Calculations on In5AlSb6 (C222) with PET-MAD-S 1.6 (machine-learned potential) yield a volume per atom of 34.0 Å³/atom.